MACE-MPA-0+D3(BJ) (machine-learned potential) gives a neutral In vacancy in InAlN2 in Pmc21 (32-atom cell, from the pure elements) a formation energy of 5.91 eV.
DFT-PBE predicts that a neutral O interstitial in NbWS3Se in P3m1 (24-atom cell, from the pure elements) (remark: doubtful: it includes the strain energy of another functional's geometry) has a formation energy of 0.18 eV.